Relaxed structures from a DFT study of these cases:
- C on O's site with added H near the interface of amorphous HfO2 on amorphous InGa3Zn2O8
- C on O's site near the interface of amorphous HfO2 on amorphous InGa3Zn2O8

They can include metastable forms and reference structures, such as a clean host or a free molecule. Learned potentials proposed many of the starting structures, and made any amorphous part.

A periodic cell (CGa30HHf40In10O159Zn20, charge +1), relaxed in r2SCAN:
261
Lattice="11 0 0 0 11 0 0 0 25.96" pbc="T T T"
Ga 0.905 4.824 0.184
O 0.654 1.281 0.398
Ga 1.859 9.296 0.571
O 4.557 5.694 0.694
O 0.657 7.918 0.736
O 4.352 10.951 0.675
O 10.279 5.791 0.926
O 3.523 8.422 0.916
Zn 4.793 1.867 0.991
In 9.769 2.396 1.125
O 7.672 9.921 1.321
Zn 7.291 0.821 1.724
O 1.861 5.459 1.684
O 7.237 5.835 1.661
Zn 7.116 7.93 1.821
In 9.775 9.8 1.864
O 1.032 10.289 1.938
Ga 1.429 1.242 2.147
O 6.241 2.592 2.138
Zn 5.759 4.551 2.058
Ga 4.549 9.749 2.126
O 3.182 1.987 2.181
Ga 0.532 6.734 2.258
O 9.097 7.769 2.329
O 0.607 2.979 2.411
O 9.34 0.821 2.505
Ga 8.922 5.547 2.53
In 3.498 6.738 2.468
O 8.9 3.67 2.571
Zn 2.672 3.805 2.7
O 5.273 8.044 2.876
O 5.802 0.035 3.03
O 1.731 7.817 3.147
O 4.288 4.888 3.359
O 10.612 5.751 3.545
O 3.354 10.145 3.47
Zn 7.551 2.826 3.649
Zn 4.086 0.987 3.724
Ga 1.519 9.619 3.746
Ga 0.216 4.037 3.91
O 10.333 9.614 4.018
O 1.202 0.714 4.064
O 8.174 6.026 4.26
In 10.116 0.784 4.53
In 9.095 7.909 4.499
Ga 6.783 10.628 4.517
O 1.954 4.256 4.557
Ga 5.487 7.844 4.741
O 7.141 8.857 4.7
O 3.525 6.881 4.885
O 8.057 0.957 4.977
O 10.289 2.957 5.073
O 6.618 3.534 5.122
Ga 3.526 5.024 5.165
O 3.728 1.957 5.284
Ga 7.263 5.157 5.567
O 1.66 9.278 5.604
O 5.952 6.413 5.763
O 5.923 0.215 6.032
In 1.946 1.211 6.019
Zn 5.108 2.859 6.232
Ga 2.809 7.997 6.154
O 4.622 8.668 6.368
O 9.781 7.86 6.461
O 10.863 0.305 6.554
Zn 0.04 9.296 6.673
Ga 7.518 1.083 6.818
Ga 10.492 3.388 6.849
O 4.107 4.507 6.851
Ga 4.794 10.347 7.165
O 1.103 2.611 7.333
O 8.038 5.143 7.26
O 10.614 5.124 7.383
O 3.077 10.989 7.393
Zn 5.738 7.219 7.458
O 6.381 2.295 7.63
O 9.148 2.291 7.617
Ga 9.177 6.587 7.646
O 2.069 7.422 7.738
O 8.382 10.738 7.846
Ga 10.014 0.607 8.235
O 7.479 7.612 8.291
Zn 1 5.857 8.367
In 7.75 3.599 8.738
O 0.393 9.857 8.676
O 5.843 10.368 8.663
Ga 4.286 4.691 8.777
O 4.602 6.695 8.919
Ga 7.488 9.389 8.895
Ga 2.229 10.332 8.896
Zn 1.918 2.652 8.989
O 3.88 2.885 9.178
Zn 5.547 1.546 9.252
O 10.215 6.933 9.253
O 6.08 4.674 9.489
Ga 2.904 7.409 9.464
O 3.507 9.189 9.568
O 2.482 5.482 9.654
O 2.031 0.78 9.958
Ga 10.742 8.713 10.036
O 9.982 1.045 10.078
O 7.212 2.123 10.226
O 8.96 9.327 10.202
In 6.347 6.606 10.266
O 8.963 4.163 10.462
O 6.438 8.776 10.544
O 1.375 7.895 10.597
Ga 9.624 5.891 10.717
Ga 4.885 9.867 10.717
O 4.891 0.683 10.82
O 1.375 3.148 10.772
Ga 8.343 0.894 11.01
Zn 0.607 0.436 11.146
In 3.396 2.025 11.235
O 8.178 6.788 11.364
Ga 2.063 4.823 11.485
O 0.132 5.299 11.572
Ga 7.95 8.829 11.748
In 10.433 3.087 11.786
Zn 7.391 3.454 11.827
O 3.761 4.027 11.798
O 0.129 9.677 11.884
O 5.195 6.574 12.005
O 7.636 10.684 12.207
O 4.423 9.295 12.4
O 8.539 1.965 12.53
Ga 1.151 8.089 12.484
O 0.149 1.371 12.804
Ga 4.995 4.948 12.767
O 2.139 6.382 12.845
H 7.718 6.027 12.94
O 2.893 0.978 12.96
O 10.55 7.402 13.215
Zn 5.656 8.043 13.231
O 1.425 3.777 13.353
O 9.77 4.122 13.533
C 6.716 4.283 13.517
O 7.564 8.377 13.468
Zn 10.475 10.556 13.487
Zn 3.386 10.213 13.641
Hf 0.245 5.518 13.708
O 7.392 5.63 13.788
Hf 7.514 0.831 14.078
Hf 1.663 1.986 14.14
O 1.992 8.665 14.112
O 4.133 5.233 14.509
Zn 8.929 7.59 14.505
O 5.802 1.923 14.795
Hf 3.084 6.975 14.777
O 9.062 10.776 14.79
O 4.908 7.91 15.026
O 0.67 0.07 15.051
Hf 8.546 4.248 15.128
O 9.789 5.96 15.229
O 6.223 10.528 15.222
O 8.567 2.203 15.305
O 3.348 2.442 15.389
Hf 5.194 3.779 15.377
O 1.451 5.792 15.386
O 3.225 10.548 15.549
O 0.697 2.456 15.961
Hf 10.101 1.102 16.122
Hf 4.734 0.694 16.192
Hf 1.438 9.54 16.24
O 6.848 4.685 16.347
O 7.873 7.726 16.293
Hf 6.175 8.867 16.372
O 2.703 7.849 16.612
O 10.855 7.979 16.642
Hf 0.087 5.93 16.862
O 9.803 4.288 16.994
Hf 2.318 2.953 17.175
O 4.373 3.856 17.255
O 10.386 10.435 17.33
O 6.102 1.341 17.626
O 5.44 7.384 17.736
Hf 9.183 8.618 17.721
O 4.937 9.921 17.679
O 3.584 1.517 17.864
O 1.577 4.678 17.915
Hf 6.806 5.99 17.901
O 7.577 9.836 17.872
O 9.588 1.748 17.977
O 2.166 10.055 17.983
Hf 3.565 8.245 18.427
O 1.208 1.975 18.636
O 8.372 6.923 18.74
Hf 5.301 2.844 18.837
Hf 10.418 3.472 18.832
O 10.76 5.897 18.899
O 6.025 4.831 19.243
O 1.656 7.713 19.181
Hf 6.536 0.067 19.268
Hf 10.117 0.24 19.298
Hf 2.754 0.478 19.418
O 3.704 6.356 19.486
O 10.126 8.965 19.475
O 8.852 4.34 19.82
Hf 1.706 5.749 19.835
O 6.997 2.174 19.851
O 4.747 0.985 20.03
O 3.444 9.526 20.116
O 8.371 10.893 20.241
O 0.862 10.877 20.281
O 4.182 3.434 20.409
O 0.695 3.99 20.437
Hf 9.46 6.232 20.441
O 9.993 1.999 20.465
Hf 0.898 8.851 20.653
O 6.222 9.712 20.902
Hf 4.651 5.328 21.08
O 2.468 1.621 21.191
Hf 7.794 3.276 21.328
O 0.307 6.831 21.283
O 8.242 7.582 21.368
Hf 0.64 2.26 21.561
O 2.622 5.635 21.672
O 6.593 4.873 21.794
Hf 8.152 9.56 21.831
O 5.312 7.152 21.914
Hf 4.464 9.072 21.881
Hf 4.302 2.033 22.047
O 10.305 9.493 21.986
O 2.332 8.448 22.145
O 9.03 5.241 22.227
O 6.312 2.179 22.512
O 4.323 10.975 22.55
O 4.238 3.998 22.869
Hf 7.199 6.574 22.856
O 8.775 2.684 23.024
Hf 1.675 6.757 23.076
O 0.519 3.421 23.176
O 0.485 0.888 23.255
O 7.187 8.622 23.449
O 8.685 10.676 23.532
Hf 10.69 10.14 23.816
Hf 9.678 4.317 23.926
O 0.344 8.184 23.96
O 4.339 8.9 24.026
O 3.225 1.699 24.052
Hf 7.165 2.134 24.425
O 5.844 5.918 24.409
O 3.152 6.343 24.374
O 0.348 5.751 24.48
O 8.617 6.387 24.501
Hf 3.962 10.837 24.584
O 6.116 0.256 24.695
Hf 1.312 2.145 24.692
Hf 4.178 4.436 24.784
O 1.967 10.255 24.979
O 8.052 3.87 25.1
Hf 7.505 9.879 25.156
O 5.449 2.958 25.385
Hf 10.22 7.309 25.384
Hf 4.678 7.415 25.359
O 2.368 3.802 25.479
O 10.714 3.454 25.558
O 9.616 9.335 25.552
Zn 7.263 5.489 25.758
O 8.262 1.224 25.915
O 6.395 8.248 25.938

A periodic cell (CGa30HHf40In10O159Zn20, charge -1), relaxed in r2SCAN:
261
Lattice="11 0 0 0 11 0 0 0 25.96" pbc="T T T"
O 6.282 8.364 0.016
Ga 0.848 4.807 0.216
O 0.608 1.303 0.364
Ga 1.814 9.306 0.545
O 4.508 5.716 0.75
O 4.268 10.971 0.663
O 0.57 7.978 0.784
O 3.46 8.433 0.92
Zn 4.756 1.874 0.972
O 10.255 5.788 0.974
In 9.694 2.424 1.064
O 7.675 9.947 1.336
Zn 7.255 0.843 1.687
O 1.828 5.489 1.691
O 7.183 5.845 1.691
Zn 7.094 7.948 1.782
In 9.78 9.825 1.804
O 1.037 10.336 1.911
Ga 1.399 1.286 2.096
O 6.22 2.604 2.126
Zn 5.716 4.557 2.089
Ga 4.51 9.754 2.083
O 3.155 2.016 2.162
O 0.592 3.038 2.349
Ga 0.507 6.76 2.271
O 9.073 7.79 2.283
O 9.346 0.855 2.449
Ga 8.9 5.583 2.501
In 3.47 6.757 2.466
O 8.9 3.699 2.566
Zn 2.64 3.827 2.69
O 5.254 8.07 2.854
O 5.765 0.053 2.967
O 1.704 7.846 3.157
O 4.243 4.888 3.37
O 3.35 10.152 3.464
Zn 7.55 2.826 3.623
O 10.585 5.797 3.574
Zn 4.053 0.998 3.692
Ga 1.506 9.661 3.708
Ga 0.177 4.067 3.858
O 1.197 0.764 4.021
O 10.328 9.648 3.957
O 8.145 6.102 4.21
Ga 6.781 10.661 4.428
In 10.115 0.806 4.472
In 9.108 7.951 4.455
O 1.902 4.271 4.557
Ga 5.501 7.895 4.699
O 7.154 8.902 4.661
O 3.501 6.903 4.847
O 8.046 1.007 4.883
O 10.298 2.963 5.03
O 6.573 3.608 5.034
Ga 3.469 5.056 5.144
O 3.692 1.992 5.24
Ga 7.235 5.216 5.489
O 1.659 9.339 5.566
O 5.939 6.473 5.736
O 5.903 0.27 5.919
In 1.925 1.248 5.998
Ga 2.814 8.057 6.083
Zn 5.069 2.926 6.154
O 4.62 8.716 6.294
O 9.788 7.909 6.425
O 10.89 0.311 6.484
Ga 7.506 1.115 6.732
Zn 0.089 9.297 6.697
Ga 10.5 3.417 6.798
O 4.075 4.565 6.815
O 8.077 5.197 7.136
Ga 4.796 10.403 7.071
O 10.633 5.167 7.285
O 3.087 0.031 7.364
O 1.068 2.607 7.366
Zn 5.708 7.267 7.426
O 6.355 2.34 7.494
O 9.13 2.311 7.49
Ga 9.203 6.62 7.595
O 2.087 7.487 7.674
O 8.409 10.758 7.712
Ga 10.027 0.663 8.113
Zn 1.049 5.898 8.205
O 7.486 7.624 8.262
O 5.887 10.373 8.517
In 7.73 3.674 8.572
O 0.478 9.828 8.644
Ga 4.272 4.732 8.749
Ga 7.519 9.435 8.791
O 4.587 6.772 8.901
Ga 2.273 10.407 8.901
Zn 1.89 2.663 9.039
Zn 5.583 1.569 9.133
O 3.875 2.923 9.098
O 10.271 6.973 9.197
O 6.09 4.771 9.342
Ga 2.888 7.471 9.42
O 2.445 5.538 9.545
O 3.516 9.235 9.589
O 10.118 1.009 9.922
O 2.071 0.831 9.988
O 7.278 2.164 9.964
Ga 10.773 8.757 10.043
O 8.968 9.379 10.122
O 9.02 4.216 10.19
In 6.396 6.687 10.175
O 6.487 8.873 10.475
O 4.871 0.701 10.634
Ga 9.8 5.806 10.591
O 1.41 7.9 10.622
Ga 4.902 9.907 10.714
Ga 8.502 1.164 10.805
O 1.437 3.213 10.835
Zn 0.633 0.456 11.148
In 3.543 2.155 11.218
O 8.263 6.564 11.247
Ga 2.097 4.968 11.404
Zn 7.662 3.775 11.614
O 3.787 4.213 11.57
O 0.174 5.33 11.677
Ga 7.888 9.355 11.676
O 0.085 9.654 11.831
O 7.568 0.107 12.019
O 5.381 6.556 11.961
H 8.178 7.066 12.121
In 10.76 3.145 12.19
O 8.937 2.216 12.269
O 4.68 9.35 12.438
Ga 1.25 8.157 12.525
Ga 5.194 4.838 12.566
O 2.204 6.401 12.817
O 0.417 1.195 12.924
O 3.309 1.132 12.987
C 6.493 3.538 13.125
O 7.837 8.217 13.077
Zn 5.856 7.981 13.205
O 10.72 7.472 13.404
Zn 10.282 10.56 13.4
O 1.423 3.724 13.505
Hf 7.49 1.626 13.781
O 9.791 4.358 13.76
Zn 3.841 10.313 13.799
Hf 0.363 5.58 13.893
O 2.269 8.679 14.068
Hf 1.958 1.891 14.213
O 4.291 5.173 14.298
O 8.723 0.063 14.469
Zn 9.182 7.816 14.537
Hf 3.294 6.898 14.671
O 5.111 7.71 14.943
O 5.867 1.83 15.066
Hf 5.529 3.88 15.149
O 0.082 10.346 15.142
O 2.796 0.064 15.346
O 8.674 2.405 15.268
O 1.729 5.756 15.398
O 5.364 10.282 15.431
O 3.299 2.717 15.599
O 10.113 6.075 15.614
Hf 8.957 4.368 15.69
O 7.077 5.148 15.716
O 0.666 1.842 15.83
Hf 9.883 0.843 16.026
O 8.024 8.132 15.997
Hf 1.569 9.457 16.086
Hf 4.534 0.918 16.254
Hf 6.099 8.758 16.513
O 2.82 7.759 16.573
O 0.035 8.116 16.808
O 10.952 4.061 16.924
Hf 0.677 6.196 17.094
Hf 1.81 2.965 17.197
O 5.416 3.867 17.209
O 9.885 10.399 17.507
O 5.441 7.099 17.595
O 5.881 1.091 17.732
O 8.438 4.282 17.663
Hf 9.112 8.473 17.741
O 9.477 1.824 17.846
O 2.14 10.155 17.837
Hf 6.753 5.502 17.88
O 3.413 1.814 17.969
O 2.142 4.805 18.044
O 7.39 9.568 17.997
O 4.89 9.607 18.112
Hf 3.639 8.018 18.474
O 8.193 6.808 18.62
O 0.957 1.852 18.674
Hf 10.028 3.614 18.807
Hf 5.22 2.746 18.91
O 10.718 5.716 18.868
O 1.627 7.469 18.991
Hf 9.991 0.429 19.232
Hf 6.344 10.825 19.29
Hf 2.584 0.455 19.364
O 6.066 4.651 19.572
O 10.102 8.377 19.555
O 3.811 6.396 19.724
O 6.874 2.013 19.859
Hf 1.747 5.584 19.951
O 4.547 0.881 20.074
O 3.135 9.382 20.136
O 0.687 10.735 20.14
O 8.323 10.745 20.146
O 8.805 4.493 20.195
O 0.653 3.913 20.36
Hf 9.426 6.455 20.4
O 9.751 2.083 20.463
O 4.072 3.404 20.474
Hf 0.917 8.731 20.531
O 6.097 9.696 21.035
O 2.271 1.561 21.193
Hf 4.71 5.262 21.236
Hf 7.604 3.235 21.26
O 0.372 6.749 21.266
O 8.018 7.639 21.303
Hf 0.47 2.295 21.516
O 2.614 5.546 21.785
Hf 8.091 9.578 21.83
Hf 4.3 8.992 21.893
O 10.248 9.432 21.949
Hf 4.143 1.958 22.021
O 5.261 7.137 22.049
O 6.613 4.851 22.055
O 2.227 8.394 22.2
O 9.121 5.657 22.427
O 6.169 2.11 22.511
O 4.145 10.911 22.539
O 4.201 3.939 22.934
Hf 7.232 6.626 22.935
O 8.652 2.798 22.955
O 0.422 3.461 23.134
Hf 1.585 6.708 23.098
O 0.379 0.91 23.241
O 7.245 8.64 23.537
O 8.653 10.73 23.505
Hf 10.642 10.118 23.753
Hf 9.604 4.376 23.892
O 3.135 1.68 24.047
O 0.255 8.15 23.968
O 4.269 8.887 24.029
Hf 7.072 2.162 24.38
O 3.079 6.336 24.427
O 0.288 5.755 24.547
O 5.781 5.926 24.483
Hf 1.228 2.163 24.646
Hf 3.889 10.826 24.566
O 6.041 0.27 24.674
O 8.496 6.436 24.71
Hf 4.111 4.454 24.808
O 1.895 10.232 24.941
O 8.019 3.847 25.121
Hf 7.479 9.941 25.162
O 5.401 2.975 25.4
Hf 10.157 7.323 25.421
Hf 4.635 7.419 25.359
O 10.651 3.47 25.526
O 2.306 3.79 25.492
O 9.59 9.384 25.536
Zn 7.172 5.416 25.806
O 8.181 1.215 25.869

A periodic cell (CGa30HHf40In10O159Zn20, charge +1), relaxed in r2SCAN:
261
Lattice="11 0 0 0 11 0 0 0 25.96" pbc="T T T"
O 6.273 8.398 0.012
Ga 0.85 4.854 0.189
O 0.622 1.333 0.371
Ga 1.803 9.353 0.545
O 4.504 5.737 0.73
O 4.271 10.978 0.664
O 0.513 8.06 0.836
O 3.435 8.447 0.922
Zn 4.759 1.88 0.972
O 10.259 5.832 0.953
In 9.736 2.426 1.088
O 7.685 9.962 1.326
Zn 7.275 0.848 1.717
O 1.816 5.503 1.685
O 7.164 5.846 1.695
Zn 7.061 7.957 1.783
In 9.777 9.8 1.823
O 1.034 10.361 1.933
Ga 1.396 1.28 2.123
O 6.204 2.598 2.138
Zn 5.696 4.559 2.062
Ga 4.487 9.752 2.097
O 3.148 2.015 2.173
Ga 0.493 6.766 2.278
O 9.011 7.771 2.326
O 0.582 3.02 2.385
O 9.338 0.845 2.468
O 8.886 3.707 2.546
Ga 8.877 5.592 2.512
In 3.458 6.747 2.464
Zn 2.608 3.828 2.69
O 5.22 8.047 2.878
O 5.76 0.028 2.985
O 1.696 7.834 3.183
O 4.232 4.865 3.373
O 3.333 10.149 3.484
Zn 7.538 2.855 3.611
O 10.563 5.786 3.566
Zn 4.057 0.999 3.684
Ga 1.492 9.648 3.725
Ga 0.143 4.052 3.888
O 10.312 9.608 3.985
O 1.161 0.728 4.063
O 8.127 6.026 4.269
In 10.073 0.766 4.498
In 9.06 7.908 4.476
Ga 6.728 10.585 4.46
O 1.879 4.255 4.565
Ga 5.463 7.804 4.73
O 7.097 8.826 4.703
O 8.006 0.903 4.932
O 3.478 6.855 4.872
O 10.216 2.923 5.013
O 6.61 3.502 5.115
Ga 3.461 4.999 5.158
O 3.689 1.932 5.266
Ga 7.215 5.143 5.552
O 1.638 9.329 5.609
O 5.877 6.366 5.769
O 5.86 0.151 5.99
In 1.924 1.151 5.998
Ga 2.762 8.004 6.093
Zn 5.074 2.84 6.175
O 9.737 7.859 6.444
O 4.577 8.613 6.382
O 10.798 0.275 6.567
Ga 7.442 1.028 6.746
Zn 0.001 9.284 6.663
Ga 10.456 3.32 6.784
O 4.054 4.466 6.851
Ga 4.757 10.294 7.145
O 10.542 5.089 7.199
O 1.087 2.595 7.269
O 7.973 5.12 7.253
O 3.065 10.984 7.434
Zn 5.605 7.134 7.478
O 6.311 2.228 7.581
O 9.094 2.246 7.557
Ga 9.141 6.548 7.587
O 2.063 7.38 7.683
O 8.29 10.676 7.779
Zn 0.972 5.81 8.098
Ga 9.889 0.565 8.207
O 7.394 7.545 8.245
In 7.721 3.532 8.65
O 0.409 9.767 8.669
O 5.787 10.283 8.669
Ga 4.198 4.568 8.76
Ga 7.462 9.312 8.853
Ga 2.208 10.263 8.903
Zn 1.808 2.453 8.966
O 4.536 6.595 9.033
Zn 5.471 1.411 9.18
O 3.783 2.748 9.19
O 10.263 6.861 9.15
O 6.015 4.566 9.431
Ga 2.817 7.321 9.431
O 2.331 5.335 9.474
O 3.461 9.099 9.574
O 1.995 0.679 10.021
O 9.815 0.936 10.043
Ga 10.741 8.63 10.008
O 7.104 2.062 10.115
O 8.957 9.252 10.11
In 6.416 6.481 10.204
O 8.96 4.12 10.347
O 6.425 8.659 10.55
O 0.908 2.965 10.609
Ga 9.645 5.816 10.603
O 1.365 7.77 10.631
Ga 4.877 9.736 10.688
O 4.919 0.562 10.85
Ga 8.213 0.916 11.027
Zn 0.435 0.473 11.101
Ga 1.7 4.53 11.119
In 3.392 1.86 11.229
O 8.246 6.799 11.157
Zn 6.914 3.487 11.516
O 3.456 3.969 11.581
O 0.091 5.331 11.646
Ga 8.014 8.73 11.68
O 0.112 9.598 11.85
In 10.101 3.116 11.977
O 5.537 6.104 12.186
O 7.725 10.615 12.22
O 4.456 9.1 12.382
O 8.164 2.13 12.503
Ga 1.205 8.083 12.507
Ga 3.98 5.225 12.741
O 10.897 1.311 12.784
C 6.314 4.856 12.766
O 2.815 0.869 12.948
O 2.442 6.382 12.877
H 7.267 5.294 13.083
O 1.35 3.693 13.256
Zn 5.806 8.007 13.262
O 10.714 7.34 13.365
O 7.697 8.152 13.381
Zn 10.352 10.422 13.438
Zn 3.521 10.149 13.653
O 9.73 4.205 13.769
Hf 0.324 5.46 13.831
Hf 7.405 0.824 14.089
Hf 1.506 1.894 14.074
O 2.083 8.658 14.121
O 5.707 2.125 14.609
O 4.189 5.245 14.578
Zn 8.977 7.368 14.588
O 8.938 10.699 14.73
Hf 3.195 7.05 14.87
Hf 5.771 4.103 15.014
O 4.974 7.981 14.998
O 0.58 10.918 15.012
O 6.097 10.666 15.242
O 8.43 2.153 15.327
O 1.657 5.71 15.372
O 2.957 2.416 15.468
O 3.328 10.578 15.548
O 7.391 5.083 15.575
O 10.088 5.943 15.564
O 0.289 2.336 15.676
Hf 9.179 4.069 15.821
Hf 9.94 0.895 16.091
Hf 4.575 1.061 16.067
O 7.955 7.916 16.174
Hf 1.497 9.556 16.216
Hf 6.195 8.926 16.481
O 2.667 7.772 16.677
O 10.973 8.121 16.673
O 5.425 4.022 17.004
Hf 1.813 3.055 17.122
O 10.959 4.172 17.082
Hf 0.668 6.23 17.083
O 10.277 10.414 17.45
O 5.487 7.232 17.548
O 5.912 1.248 17.574
O 8.456 4.305 17.708
Hf 9.157 8.542 17.743
Hf 6.866 5.672 17.793
O 9.496 1.848 17.866
O 3.492 1.962 17.871
O 7.568 9.821 17.859
O 2.188 10.169 17.91
O 2.183 4.884 18.004
O 5.004 9.731 18.004
O 1.035 1.835 18.504
Hf 3.689 8.139 18.491
O 8.255 6.901 18.676
Hf 5.277 2.902 18.773
Hf 10.055 3.673 18.917
O 10.748 5.814 18.915
O 1.652 7.577 19.021
Hf 6.406 0.001 19.225
Hf 10.065 0.431 19.238
Hf 2.674 0.581 19.317
O 6.087 4.82 19.405
O 10.136 8.518 19.543
O 3.836 6.497 19.679
O 6.915 2.137 19.764
Hf 1.771 5.67 19.928
O 4.625 0.981 19.977
O 3.251 9.475 20.118
O 8.361 10.849 20.13
O 0.776 10.85 20.172
O 0.724 3.934 20.317
O 8.852 4.559 20.266
O 9.87 2.102 20.433
O 4.205 3.482 20.423
Hf 9.46 6.54 20.455
Hf 0.967 8.83 20.547
O 6.141 9.801 20.936
O 2.358 1.667 21.124
Hf 4.736 5.359 21.185
Hf 7.594 3.29 21.278
O 0.399 6.832 21.276
O 8.054 7.727 21.317
Hf 0.544 2.318 21.537
O 2.652 5.622 21.746
Hf 8.099 9.669 21.817
Hf 4.371 9.084 21.879
O 10.276 9.511 21.941
Hf 4.206 2.048 22.001
O 6.632 4.932 21.977
O 5.294 7.216 22.013
O 2.281 8.468 22.169
O 4.218 0 22.523
O 6.224 2.161 22.49
O 9.131 5.75 22.472
O 8.703 2.835 22.91
O 4.235 3.998 22.898
Hf 7.232 6.708 22.948
O 0.469 3.504 23.127
Hf 1.621 6.786 23.087
O 0.428 0.955 23.225
O 7.187 8.736 23.491
O 8.666 10.787 23.504
Hf 10.662 10.174 23.76
Hf 9.648 4.397 23.863
O 3.161 1.741 24.025
O 0.31 8.218 23.973
O 4.274 8.946 24.021
Hf 7.102 2.208 24.397
O 3.091 6.374 24.409
O 0.299 5.804 24.517
O 5.781 5.979 24.458
Hf 3.913 10.883 24.561
O 6.059 0.327 24.69
Hf 1.26 2.198 24.665
O 8.457 6.604 24.738
Hf 4.132 4.49 24.792
O 1.908 10.297 24.948
O 8.015 3.943 25.035
Hf 7.485 9.971 25.159
O 5.418 3.01 25.399
Hf 10.176 7.366 25.403
Hf 4.622 7.467 25.356
O 10.657 3.503 25.522
O 2.318 3.837 25.478
O 9.592 9.427 25.517
Zn 7.187 5.492 25.795
O 8.198 1.291 25.886
